DFT results

the reaction CuCl* → Cu* + Cl* on Al/Cu-terminated θ-CuAl2(101) was studied in rev-vdW-DF2 (remark: it probably has a faster way to split), where its copper-chlorine distance in the activated complex (bond being broken) equals 2.84 Å, its abs(ν_imag) at the TS, rigid slab equals 53 cm⁻¹, its net adsorbate charge at the transition state from Bader analysis equals -1.63 e and its zero-point energy correction to the forward activation energy equals -0.01 eV.